{"compound": "hydroxylated m-ZrO₂(1̄11) with 4.5 bridging OH/nm²", "system": "reaction MoO2Cl2 → MoO2Cl* + Cl*, 1.33 nm² supercell, gas pressure 10 Pa", "method": "transition-state theory on HSE06-D3(BJ)//r2SCAN+rVV10", "remark": "r2SCAN+rVV10 missed its lab check on sticking probabilities; includes a rearrangement of the surface; other bonds change too; the product can fall back, so it assumes a further step that takes 1 s; with estimated vibrations", "log10 of the net rate per site in s⁻¹, ignoring competing reactions (150 °C)": -0.7, "log10 of the net rate per site in s⁻¹, ignoring competing reactions (250 °C)": -0.6, "log10 of the net rate per site in s⁻¹, ignoring competing reactions (350 °C)": -0.6, "log10 of the net rate per site in s⁻¹, ignoring competing reactions (450 °C)": -0.6}
{"compound": "amorphous HfO2 with 6.7 OH per nm²", "system": "reaction [C5H13O2Si]* + Hf(NEtMe)4 → NEtMe* + [C5H13O2Si]Hf(NEtMe)3* (Hf(NEtMe)4 = tetrakis(ethylmethylamido)hafnium) at a full inhibitor layer of trimethoxy(propyl)silane (bound by Si(nPr)(OMe)3 + H* → SiC5H13O2* + CH4O; 2.5 per nm²), 1.19 nm² cell, gas at 10 Pa", "method": "transition-state theory on r2SCAN+rVV10", "remark": "not checked against measurements; from a constrained structure, not a true saddle; one patch of a glass that a learned potential made; the final products' energy is unknown; with estimated vibrations", "log10 of the net rate per site in s⁻¹, ignoring competing reactions (150 °C)": -27.6, "log10 of the net rate per site in s⁻¹, ignoring competing reactions (250 °C)": -23.7, "log10 of the net rate per site in s⁻¹, ignoring competing reactions (350 °C)": -21.1}
{"compound": "bare Ru(0001)", "system": "reaction Ru(EtCp)2 → C14H17Ru* + H* (by C-H scission; Ru(EtCp)2 = bis(ethylcyclopentadienyl)ruthenium) at a full inhibitor layer of pentanenitrile (bound by BuCN → C5H8N* + ½ H2; 2.5 per nm²), less one molecule per cell,, 1.57 nm² cell, gas at 10 Pa", "method": "transition-state theory on optB88-vdW//r2SCAN+rVV10", "remark": "not checked against measurements; assumes that the H is carried off; with estimated vibrations", "log10 of the net rate per site in s⁻¹, ignoring competing reactions (150 °C)": 2.0, "log10 of the net rate per site in s⁻¹, ignoring competing reactions (250 °C)": 2.4, "log10 of the net rate per site in s⁻¹, ignoring competing reactions (350 °C)": 1.8}
{"compound": "bare Mo(110) slab", "system": "reaction CF3C2H4SH → C3H4F3S* + H* (by S-H scission), 1.12 nm² supercell, gas pressure 10 Pa", "method": "transition-state theory on optB88-vdW//r2SCAN+rVV10", "remark": "r2SCAN+rVV10 missed its lab check on sticking probabilities", "log10 of the net rate per site in s⁻¹, ignoring competing reactions (150 °C)": 4.4, "log10 of the net rate per site in s⁻¹, ignoring competing reactions (250 °C)": 4.3, "log10 of the net rate per site in s⁻¹, ignoring competing reactions (350 °C)": 4.3, "log10 of the net rate per site in s⁻¹, ignoring competing reactions (450 °C)": 4.2}
{"compound": "amorphous Al₂O₃ with 7.2 OH/nm²", "system": "reaction [C2H5O]* + Ru(tmm)(CO)3 → [C2H5O]Ru(tmm)(CO)2* + CO (Ru(tmm)(CO)3 = tricarbonyl(trimethylenemethane)ruthenium) at a full inhibitor layer of ethanol (bound by EtOH + OH* → C2H5O* + H2O; 5.4 per nm²), less one molecule per cell,, 1.11 nm² supercell, gas pressure 10 Pa", "method": "transition-state theory on rev-vdW-DF2//r2SCAN+rVV10", "remark": "not checked against measurements; a spectator ligand has slipped on or left its metal; from a constrained structure, not a true saddle; one patch of a glass that a learned potential made; the separated products may be too high; the slab has a lower form; the true top may be higher; with estimated vibrations", "log10 of the net rate per site in s⁻¹, ignoring competing reactions (150 °C)": -22.1, "log10 of the net rate per site in s⁻¹, ignoring competing reactions (250 °C)": -18.2, "log10 of the net rate per site in s⁻¹, ignoring competing reactions (350 °C)": -15.5}
{"compound": "native oxide of molybdenum, modeled as amorphous MoO₃ with 4.1 OH per nm²", "system": "reaction Ru(dmpd)2 → Ru(dmpd)* + dmpd* (Ru(dmpd)2 = bis(2,4-dimethylpentadienyl)ruthenium), 1.46 nm² supercell, gas pressure 10 Pa", "method": "transition-state theory on HSE06-D3(BJ)//r2SCAN+rVV10", "remark": "r2SCAN+rVV10 missed its lab check on sticking probabilities; a structure isn't fully relaxed; from a constrained structure, not a true saddle; includes a surface proton's move; its electronic state is in doubt; one patch of a glass that a learned potential made; the product can fall back, so it assumes a further step that takes 1 s; with estimated vibrations", "log10 of the net rate per site in s⁻¹, ignoring competing reactions (150 °C)": -19.0, "log10 of the net rate per site in s⁻¹, ignoring competing reactions (250 °C)": -18.9, "log10 of the net rate per site in s⁻¹, ignoring competing reactions (350 °C)": -18.8, "log10 of the net rate per site in s⁻¹, ignoring competing reactions (450 °C)": -18.7}
{"compound": "bare W(110) slab", "system": "reaction butanal → C4H7O* + H* (by C-H scission), 1.13 nm² supercell, gas pressure 10 Pa", "method": "transition-state theory on optB88-vdW//r2SCAN+rVV10", "remark": "r2SCAN+rVV10 missed its lab check on sticking probabilities; assumes that the H is carried off", "log10 of the net rate per site in s⁻¹, ignoring competing reactions (150 °C)": 4.5, "log10 of the net rate per site in s⁻¹, ignoring competing reactions (250 °C)": 4.4, "log10 of the net rate per site in s⁻¹, ignoring competing reactions (350 °C)": 4.4, "log10 of the net rate per site in s⁻¹, ignoring competing reactions (450 °C)": 4.4}
{"compound": "amorphous TiO₂ with 4.1 OH/nm²", "system": "reaction O-[C4H12NSi]* + MoCl5 → O-MoCl4* + [C4H12NSi]Cl* at a full inhibitor layer of bis(dimethylamino)dimethylsilane (bound by SiMe2(NMe2)2 + H* → SiC4H12N* + C2H7N; 2.0 per nm²), 1.46 nm² supercell, gas pressure 10 Pa", "method": "transition-state theory on optB88-vdW//r2SCAN+rVV10", "remark": "not checked against measurements; one patch of a glass that a learned potential made; the adsorbed precursor is ionized, so this holds only at about one per cell; the product can fall back, so it assumes a further step that takes 1 s; with estimated vibrations", "log10 of the net rate per site in s⁻¹, ignoring competing reactions (250 °C)": -5.8, "log10 of the net rate per site in s⁻¹, ignoring competing reactions (400 °C)": -7.6, "log10 of the net rate per site in s⁻¹, ignoring competing reactions (550 °C)": -8.8}
{"compound": "amorphous Si₃N₄ surface with 4.3 NH₂ nm⁻² and 4.3 NH nm⁻²", "system": "reaction N-H* + HfCp(NMe2)3 → N-Hf(C5H5)(NMe2)2* + HNMe2 (HfCp(NMe2)3 = (cyclopentadienyl)tris(dimethylamido)hafnium) at a full inhibitor layer of butanal (bound by butanal → C4H8O*; 0.9 per nm²), 1.16 nm² supercell, gas pressure 10 Pa", "method": "transition-state theory on r2SCAN+rVV10", "remark": "not checked against measurements; its edge-sharing tetrahedra may be unusually reactive; one patch of a glass that a learned potential made; the slab has a lower form; with estimated vibrations", "log10 of the net rate per site in s⁻¹, ignoring competing reactions (150 °C)": 0.4, "log10 of the net rate per site in s⁻¹, ignoring competing reactions (250 °C)": -0.5, "log10 of the net rate per site in s⁻¹, ignoring competing reactions (350 °C)": -1.1}
{"compound": "bare Cu(111) slab", "system": "reaction Ru(EtCp)2 → C14H17Ru* + H* (by C-H scission; Ru(EtCp)2 = bis(ethylcyclopentadienyl)ruthenium) at a full inhibitor layer of benzotriazole (bound by benzotriazole → C6H4N3* + ½ H2; 4.7 per nm²), less one molecule per cell,, 1.48 nm² supercell, gas pressure 10 Pa", "method": "transition-state theory on r2SCAN+rVV10", "remark": "not checked against measurements; assumes that the H is carried off; the inhibitors move aside, over an unknown barrier; with estimated vibrations", "log10 of the net rate per site in s⁻¹, ignoring competing reactions (150 °C)": -22.8, "log10 of the net rate per site in s⁻¹, ignoring competing reactions (250 °C)": -18.5, "log10 of the net rate per site in s⁻¹, ignoring competing reactions (350 °C)": -15.6}
{"compound": "amorphous SiO₂ with 4.1 OH/nm²", "system": "reaction O-H* + Hf(MeCp)2Me(OMe) → O-Hf(MeCp)2Me* + MeOH (Hf(MeCp)2Me(OMe) = methoxo(methyl)bis(methylcyclopentadienyl)hafnium) at a full inhibitor layer of bis(dimethylamino)dimethylsilane (bound by SiMe2(NMe2)2 + H* → SiC4H12N* + C2H7N; 2.1 per nm²), 1.45 nm² supercell, gas pressure 10 Pa", "method": "transition-state theory on ωB97M-V//r2SCAN+rVV10", "remark": "not checked against measurements; one patch of a glass that a learned potential made; the slab has a lower form; with estimated vibrations", "log10 of the net rate per site in s⁻¹, ignoring competing reactions (150 °C)": -9.0, "log10 of the net rate per site in s⁻¹, ignoring competing reactions (250 °C)": -8.4, "log10 of the net rate per site in s⁻¹, ignoring competing reactions (350 °C)": -8.0}
{"compound": "bare TiN(100)", "system": "reaction butanal → C4H7O* + H* (by C-H scission, with the H going to the surface's N), 1.16 nm² cell, gas at 10 Pa", "method": "transition-state theory on optB88-vdW//r2SCAN+rVV10", "remark": "r2SCAN+rVV10 missed its lab check on sticking probabilities; the path was followed in a higher electronic state; the product can fall back, so it assumes a further step that takes 1 s; with estimated vibrations", "log10 of the net rate per site in s⁻¹, ignoring competing reactions (150 °C)": -7.3, "log10 of the net rate per site in s⁻¹, ignoring competing reactions (250 °C)": -7.3, "log10 of the net rate per site in s⁻¹, ignoring competing reactions (350 °C)": -8.3, "log10 of the net rate per site in s⁻¹, ignoring competing reactions (450 °C)": -9.1}
{"compound": "amorphous WO3 with 4.1 OH per nm² (a model of tungsten's native oxide)", "system": "reaction O-[C3H9Si]* + MoCl5 → O-MoCl4* + [C3H9Si]Cl at a full inhibitor layer of (dimethylamino)trimethylsilane (bound by SiMe3(NMe2) + H* → SiC3H9* + C2H7N; 2.7 per nm²), less one molecule per cell,, 1.46 nm² cell, gas at 10 Pa", "method": "transition-state theory on optB88-vdW//r2SCAN+rVV10", "remark": "not checked against measurements; an unconfirmed saddle; one patch of a glass that a learned potential made; other bonds change too; with estimated vibrations", "log10 of the net rate per site in s⁻¹, ignoring competing reactions (250 °C)": -17.2, "log10 of the net rate per site in s⁻¹, ignoring competing reactions (400 °C)": -13.5, "log10 of the net rate per site in s⁻¹, ignoring competing reactions (550 °C)": -11.0}
{"compound": "amorphous Ta₂O₅ with 4.7 OH/nm²", "system": "reaction Mo(NMe2)4 → Mo(NMe2)3* + NMe2* (with one of the surface's OH2 pulled off it and onto the Mo in the product's settled form; Mo(NMe2)4 = tetrakis(dimethylamido)molybdenum), 1.27 nm² supercell, gas pressure 10 Pa", "method": "transition-state theory on r2SCAN+rVV10", "remark": "this method missed its lab check on sticking probabilities; an upper limit; crowded by its periodic images; from a constrained structure, not a true saddle; one patch of a glass that a learned potential made; the product can fall back, so it assumes a further step that takes 1 s; the slab has a lower form; with estimated vibrations", "log10 of the net rate per site in s⁻¹, ignoring competing reactions (150 °C)": 1.4, "log10 of the net rate per site in s⁻¹, ignoring competing reactions (250 °C)": -1.7, "log10 of the net rate per site in s⁻¹, ignoring competing reactions (350 °C)": -3.8, "log10 of the net rate per site in s⁻¹, ignoring competing reactions (450 °C)": -5.4}